First-principles data

[PBE] RhNi4 (Immm): net spin moment = 0.7 μB per atom
[MACE-MPA-0 (machine-learned potential)] Pd6SiGe2 (P-6): mean atomic volume = 15 A^3/atom
[HSE06@PBE] Ga2Te3 (Cc), (010) slab, slab thickness = 14.2 Å: calculated bandgap energy = 1.0 eV [experimental value: bulk Ga2Te3 (F-43m): band gap 1.3 eV]
[HSE06] RuAl2 (I4/mmm), Ag substitutional on Ru, doped at 1 in 9, biaxially strained by -0.5% in the (001) plane (remark: doubtful): total spin magnetic moment of the cell = 0.235 μB, maximum local spin moment = 0.031 μB
[HSE06@PBE] Sn2S3Se (Cm), sheet, 1 layer (remark: doubtful): E_vac − E_VBM = 6.8 eV
[HSE06@PBE] zinc-blende CdS (F-43m), (110) slab, slab thickness = 4.2 Å: calculated minimum direct energy gap = 2.998 eV [experimental value: bulk CdS (cubic, F-43m): band gap 2.41 eV]
[PBEsol] LiScBiNbO6 (Pm): mean atomic volume = 13 A^3/atom
[HSE06@PBE] CsRbPtCl6 (F-43m), (110) slab, slab thickness = 3.7 Å: CBM depth below vacuum = 4.0 eV